Calculated properties

[DFT (LDA)] HfCl4 (P2/c, No. 13) (remark: doubtful: the differences between the cells may be largely numerical noise or rounding): orientationally averaged effective hole mass (harmonic average) = 1.570 mₑ
[DFT-PBEsol] ordered In0.4Ga0.6P0.2As0.8 (R3m, No. 160), at 6 GPa: orientationally averaged effective hole mass (harmonic average) = 0.104 mₑ
[r2SCAN+D3(BJ)-ATM] TiSiC2 (R3m, No. 160): orientationally averaged effective hole mass (harmonic average) = 1.359 mₑ
[r2SCAN+rVV10] B2NP (P-4m2, No. 115): orientationally averaged effective hole mass (harmonic average) = 0.276 mₑ
[DFT-PBEsol] β-LiGaO2, -1.5% uniaxial strain along [010], other dimensions held: orientationally averaged effective hole mass (harmonic average) = 1.062 mₑ, strain energy per atom = 1.355 meV/atom, uniaxial stress (tension positive) = -2.192 GPa
[PBE+D3(BJ)] SiO2 (Pna2_1, No. 33), +3.6% uniaxial strain along [001]: orientationally averaged effective hole mass (harmonic average) = 2.696 mₑ, strain energy per atom = 3.326 meV/atom, uniaxial stress (tension positive) = 2.375 GPa
[DFT-r2SCAN] YPaO4 (I4_1/amd, No. 141), +3% biaxial strain in the (001) plane: orientationally averaged effective hole mass (harmonic average) = 1.115 mₑ, strain energy per atom = 30.90 meV/atom, average in-plane stress (σxx + σyy)/2 (tensile > 0) = 12.29 GPa
[DFT-PBE] KNaSbNbO6 (F-43m, No. 216), -1.5% biaxial strain in the (110) plane (remark: doubtful): orientationally averaged effective hole mass (harmonic average) = 1.438 mₑ
[vdW-DF-C09] Tl2PbSnIBr5 (Pmmm): orientationally averaged effective hole mass (harmonic average) = 0.065 mₑ
[GLLB-SC] ordered Sn0.75Si0.25O2 (Cmmm, No. 65), +1% uniaxial strain along [001]: orientationally averaged effective hole mass (harmonic average) = 1.842 mₑ
[DFT-r2SCAN] pyrochlore Pb2Ta2O7 (Fd-3m, No. 227), at 12 GPa: orientationally averaged effective hole mass (harmonic average) = 1.959 mₑ
[DFT-PBEsol] ordered InP0.75As0.25 (Cm, No. 8), +0.5% biaxial strain in the (001) plane: orientationally averaged effective hole mass (harmonic average) = 0.085 mₑ, strain energy per atom = 0.417 meV/atom, average in-plane stress (σxx + σyy)/2 (tensile > 0) = 0.520 GPa